Compound & Symmetry & Case & Method & Result \\
\hline
Tl2SeCl6 & Fm-3m & temperature: 600, doping: 21 & a relaxation time of 10 fs in r2SCAN with spin-orbit coupling & peak power factor with electrons at 600 K for 10 fs 30.8 μW/(cm K²); peak power factor with holes at 600 K for 10 fs 28.0 μW/(cm K²) \\
CaNd3ON3 & P4/mmm & temperature: 600, doping: 20 & a relaxation time of 10 fs in r2SCAN with spin-orbit coupling & peak power factor with electrons at 600 K for 10 fs 10.6 μW/(cm K²); peak power factor with holes at 600 K for 10 fs 64.1 μW/(cm K²) \\
K2Se2 & Cmce & temperature: 600, doping: 21 & a relaxation time of 10 fs in r2SCAN with spin-orbit coupling & peak power factor with electrons at 600 K for 10 fs 22.7 μW/(cm K²); peak power factor with holes at 600 K for 10 fs 16.3 μW/(cm K²) \\
rhombohedral antimony tritelluride & - & temperature: 600, doping: 21 & a relaxation time of 10 fs in r2SCAN with spin-orbit coupling & peak power factor with electrons at 600 K for 10 fs 55.9 μW/(cm K²); peak power factor with holes at 600 K for 10 fs 51.4 μW/(cm K²) \\
stannite copper zinc tin sulfide & - & temperature: 600, doping: 20 & a relaxation time of 10 fs in r2SCAN with spin-orbit coupling & peak power factor with electrons at 600 K for 10 fs 4.4 μW/(cm K²); peak power factor with holes at 600 K for 10 fs 43.6 μW/(cm K²) \\
ScSeCl & P3m1 & temperature: 600, doping: 21 & a relaxation time of 10 fs in r2SCAN with spin-orbit coupling & peak power factor with electrons at 600 K for 10 fs 69.6 μW/(cm K²); peak power factor with holes at 600 K for 10 fs 23.0 μW/(cm K²) \\
SrMgSbH & P3m1 & temperature: 600, doping: 20 & a relaxation time of 10 fs in r2SCAN with spin-orbit coupling & peak power factor with electrons at 600 K for 10 fs 51.6 μW/(cm K²); peak power factor with holes at 600 K for 10 fs 19.4 μW/(cm K²) \\
Tl3NbTe4 & I-43m & temperature: 600, doping: 21 & a relaxation time of 10 fs in r2SCAN with spin-orbit coupling & peak power factor with electrons at 600 K for 10 fs 52.0 μW/(cm K²); peak power factor with holes at 600 K for 10 fs 57.1 μW/(cm K²) \\
RbCuH2 & Immm & temperature: 600, bands: hse06, doping: 21 & Boltzmann transport at a constant relaxation time (r2SCAN's bands fitted to HSE06's, with spin-orbit coupling) & peak power factor with electrons at 600 K for 10 fs 15.4 μW/(cm K²); peak power factor with electrons at 600 K for 10 fs along the best axis 22.7 μW/(cm K²); ratio of the best axis's peak power factor with electrons at 600 K to the worst axis's at that doping 2.2; Seebeck coefficient with 10²¹ holes per cm³ at 600 K from the bands alone 116 μV/K; conductivity mass with 10²¹ holes per cm³ at 600 K 1.31 mₑ; complexity factor with 10²¹ holes per cm³ at 600 K 2.1 \\
K2AuBi & Cmcm & temperature: 600, doping: 19 & a relaxation time of 10 fs in r2SCAN & peak power factor with electrons at 600 K for 10 fs 46.6 μW/(cm K²); peak power factor with holes at 600 K for 10 fs 44.6 μW/(cm K²) \\
thallium vanadium sulfide & I-43m & temperature: 600, doping: 21 & a relaxation time of 10 fs in r2SCAN with spin-orbit coupling & peak power factor with electrons at 600 K for 10 fs 37.3 μW/(cm K²); peak power factor with holes at 600 K for 10 fs 50.1 μW/(cm K²) \\
RbNbBr6 & I-4 & temperature: 600, doping: 21 & a relaxation time of 10 fs in r2SCAN with spin-orbit coupling & peak power factor with electrons at 600 K for 10 fs 24.0 μW/(cm K²); peak power factor with holes at 600 K for 10 fs 24.1 μW/(cm K²) \\
CaGeTe2 & Pm & - & Boltzmann transport at a constant relaxation time (r2SCAN's bands fitted to HSE06's, with spin-orbit coupling) & peak power factor with electrons at 600 K for 10 fs 30.5 μW/(cm K²); peak power factor with electrons at 600 K for 10 fs along the best axis 45.3 μW/(cm K²); peak power factor with holes at 600 K for 10 fs 23.2 μW/(cm K²); peak power factor with holes at 600 K for 10 fs along the best axis 46.4 μW/(cm K²); conductivity mass with 10²⁰ electrons per cm³ at 600 K 0.33 mₑ; Seebeck coefficient with 10²⁰ electrons per cm³ at 600 K from the bands alone -162 μV/K \\
SnSeS & P21/m & temperature: 600, doping: 20 & a relaxation time of 10 fs in r2SCAN with spin-orbit coupling & peak power factor with electrons at 600 K for 10 fs 44.5 μW/(cm K²); peak power factor with holes at 600 K for 10 fs 14.4 μW/(cm K²) \\
PtUO4 & C2/m & temperature: 600, doping: 20 & a relaxation time of 10 fs in r2SCAN with spin-orbit coupling & peak power factor with electrons at 600 K for 10 fs 13.3 μW/(cm K²); peak power factor with holes at 600 K for 10 fs 45.1 μW/(cm K²) \\
Tl3NbSe4 & I-43m & temperature: 600, doping: 21 & a relaxation time of 10 fs in r2SCAN & peak power factor with electrons at 600 K for 10 fs 56.5 μW/(cm K²); peak power factor with holes at 600 K for 10 fs 53.7 μW/(cm K²) \\